DFT results

formula	symmetry	case	theory	remark	result
gas-phase dissociative ionization e⁻ + Mg(OH)(Me-amd) → Mg(Me-amd) + OH⁺ + 2 e⁻	-	Me-amd: N,N'-dimethylacetamidinato	B2GP-PLYP-D3(BJ)//ωB97X-D3(BJ)	not checked against measurements	thermochemical threshold energy at 0 K 17.82 eV
B diffusion along the Cu(111)/N-terminated WC-type TaN(0001) coincidence interface	-	periodic interface cell with 4:3 surface cells, 30° between the lattices, TaN strain -0.6% × -0.6%	RPBE	the same calculation in r2SCAN missed its lab check; an idealized interface	activation energy including any defect formation (along [-101]) 0.82 eV; activation energy including any defect formation (along [1-21]) 0.82 eV; activation energy in the easiest direction minus the bulk's -0.06 eV; activation energy in the easiest direction minus the bulk's, plus the segregation energy -1.14 eV
amorphous oxide with a metal composition of In:Ga:Zn = 1:1:4	-	O atom (bonded to 1 Ga and 2 Zn; 1.94 Å from the defect) at interstitial H (charge -1; as a hydroxyl; nearest metals Zn at 2.5 Å, Zn at 2.5 Å, Zn at 2.5 Å, Zn at 2.8 Å and Ga at 3.2 Å)	LAK on r²SCAN geometries	such values missed their lab check; a learned potential made the glass; it may ionize in a larger cell; metals trap two of the electrons, and in HSE06 such forms are almost never as stable as charge +1	quadrupole coupling C_Q of ¹⁷O 2.87 MHz
monoclinic hafnium dioxide	#14	vacancy–W defect pair (Va_O–W_Hf), charge +1, spin 1/2, on the O site with 4 Hf at a mean 2.20 Å, about C1 symmetry, nucleus: Hf with 6 O at 2.03 to 2.25 Å, 3.38 Å from the atom with the most spin	DFT-HSE06	hardly checked against measurements for such a metal; the isotropic part lacks core polarization	isotropic ¹⁷⁷Hf hyperfine coupling a -8.76 MHz; axial ¹⁷⁷Hf hyperfine coupling b (A∥ = a + 2b) -1.30 MHz
amorphous oxide of Ga and Zn in the atomic ratio 1:5	-	O atom (bonded to 2 Ga and 2 Zn; to 2 Ga and 1 Zn without the defect; 3.09 Å from the defect) at an O vacancy holding one H (charge -1; as H on metal; the missing O was bonded to 4 Zn; nearest metals Zn at 1.6 Å, Zn at 1.8 Å, Zn at 1.8 Å, Zn at 2.5 Å and Zn at 3.4 Å)	DFT-r2SCAN	such values missed their lab check; a learned potential made the glass; metals trap two of the electrons, and in HSE06 such forms are almost never as stable as charge +1	quadrupole coupling C_Q of ¹⁷O 3.72 MHz; field-gradient asymmetry η 0.89
Au(111) slab, initially bare, with Cl surface coverage of 6.9 atoms per square nanometre	-	removal of one surface atom as AuCl3(g), surface unit cell of 0.87 nm²	RPBE//r²SCAN+rVV10	not checked against measurements; a rebuilt layer, which a real surface needn't reach; an upper bound	removal energy (at the easiest site found, with any ligands taken from the surface) 1.33 eV
outward N diffusion at ScSi(010) (Sc-terminated)	-	b > a > c, N adlayer at 10.3 atoms nm⁻², 6 per cell, its weakest-bound atom from the most stable site 2.15–4.3 Å deep to the most stable site no deeper than 2.15 Å, other adatoms left on the surface	BEEF-vdW on rescaled rev-vdW-DF2 geometries	not checked against measurements; a host atom moved far off its site	overall barrier (without zero-point energy) 1.21 eV
HfF4 (-111)	-	top Hf atom (originally bonded to 6 F) carrying 4 NMe2 (the surface has 4 F fewer), surface unit cell of 1.78 nm²	r²SCAN+rVV10	a state may be metastable	Bader charge of the Hf atom 2.44 e; total Bader charge of the ligands -2.12 e; outward displacement of the Hf atom 1.15 Å; length of the Hf atom's shortest bond to the surface 2.32 Å; number of the Hf atom's remaining bonds to the surface 1
a-InGaZnO4 (6.9 OH/nm²)	-	band of the O-H stretch of hydrogen-bonded OH bonded to two Zn (one mode per cell) at the reacting site after the step O-H* + WF6 → O-WF5* + HF, 1.2 nm² supercell	DFT-PBEsol	such values missed their lab check in r2SCAN+rVV10; one small patch, and a learned potential made the glass; the product may have lower forms	harmonic wavenumber 3525 cm-1
TaTiN2	#141	Fe at an interstitial site, atomically ordered alloy	RPBE on r²SCAN geometries	not checked against measurements	solution energy (against bulk Fe) 5.47 eV
hydroxylated α-Al2O3(0001) slab carrying 15.3 bridging OH groups per square nanometer of surface	-	C atom (in C10H14IrO4; bonded to O and 2 C; C-O 1.25 Å, C-C 1.42 to 1.52 Å; one of 2 alike) of the adsorbed product of the step O-H* + Ir(acac)3 → O-Ir(acac)2* + Hacac, areal coverage of 0.73 per square nanometer	r²SCAN ΔSCF on r²SCAN+rVV10 geometries	not checked against measurements; the product may have lower forms	core-level C 1s binding-energy shift (relative to C bonded to O and 2 C in gaseous Ir(acac)3) -1.36 eV; initial-state part of the C 1s shift (relative to C bonded to O and 2 C in gaseous Ir(acac)3) -0.95 eV; final-state (screening) part of the C 1s shift (relative to C bonded to O and 2 C in gaseous Ir(acac)3) -0.41 eV
Hf2Si2O5N2 glass	-	reaction Si-N + HCl → Si-Cl + H-N of one molecule with one Si-N bond, cleavage of one 1.75 Å bond selected for a low-lying TS, attacked Si coordinated to 2 O and 2 N, departing N to 3 Si at 110° and 120° relative to the cleaved bond	PBE0-D3(BJ) on r²SCAN+rVV10 geometries	barely checked against measurements; a learned potential made the glass; other bonds change too; probably about 0.2 eV too low, to judge by coupled cluster on molecules; the search is unsure in glasses with a metal; includes the molecule's move from another atom, where it may react more easily; the attacked bond doesn't fully break; a higher saddle may lie on the way	activation barrier (from the molecule's lowest state beside the bond) 0.52 eV
Si3≡C• dangling bond near the SiO2/4H-SiC polar-face interfaces, model 2	-	0.8 Å into the 4H-SiC from interface 2, the C face, (000-1), of 4H-SiC against SiO2, total charge 0, reaction: C• + H2 → C-H + H	DFT-r2SCAN	one path at one site in one model; the start is hardly a minimum; the same calculation in HSE06 missed its lab check	energy of the initial state relative to the neutral dangling bond alone and H2 in the gas 0.88 eV
hydroxylated α-quartz SiO2(0001) (9.7 geminal silanols/nm²)	-	etch step (*O)SiF3 + HCl(g) + NH3(g) → *OH + NH3(g) + SiClF3(g) (HCl breaking the last Si-O back bond, with NH3 as the proton's relay; once the site has reacted with 1 HF), 1.44 nm² supercell	RPBE//r²SCAN+rVV10	r2SCAN+rVV10 missed its lab check on barriers; a barrierless path may exist; a higher saddle may lie on the way; the saddle covers only a later part of the step; the saddle covers only part of the step	reverse barrier (from the adsorbed products) 1.30 eV
wurtzite gallium mononitride	#186	H–F defect pair (H_i–F_N), spin-polarized, total moment 0 μB at charge state +3 and 1 μB at charge state +2	HISS	one charge is never the lowest (negative U); the pair isn't bound at some charges; this method missed its lab check	transition level above valence band (+3/+2) 3.07 eV; transition level below conduction band (+3/+2) 0.99 eV
hydroxylated anatase TiO2(001), with 4.7 terminal OH per nm²	-	reaction O-H* + O-TiF3* → (O)2TiF2* + HF (later ligand exchange; following O-H* + TiF4 → O-TiF3* + HF; the grafted Ti is bonded to one O and one OH of the surface), 1.28 nm² cell	r²SCAN+rVV10	-	zero-point correction to the activation barrier -0.12 eV; zero-point correction to the reaction energy (to the separated products) -0.11 eV